[CCSD(T)//ωB97X-D3(BJ)] gas-phase dissociative electron attachment e⁻ + ZrCl3(NMe2) → ZrCl2(NMe2)⁻ + Cl (remark: not checked against measurements): thermochemical reaction threshold ΔE(0 K) = 4.09 eV
[PBE0-D3(BJ)//ωB97X-D3(BJ)] gas-phase ion-pair formation e⁻ + Pt(OH)(Me-amd) → Pt(OH)⁻ + Me-amd⁺ (rearranged) + e⁻, Me-amd: N,N'-dimethylacetamidinato (remark: not checked against measurements): thermochemical reaction threshold ΔE(0 K) = 10.30 eV
[B2GP-PLYP-D3(BJ)//ωB97X-D3(BJ)] gas-phase dissociative electron attachment e⁻ + Hf(SiH3)(NMe2)3 → Hf(NMe2)3⁻ + SiH3 (remark: not checked against measurements): thermochemical reaction threshold ΔE(0 K) = 2.97 eV
[ωB97M-V//ωB97X-D3(BJ)] electron-induced gas-phase heterolytic cleavage of TeH(NiPr2) to TeH⁻ and NiPr2⁺ with rearrangement of the cation (remark: not checked against measurements): thermochemical reaction threshold ΔE(0 K) = 4.20 eV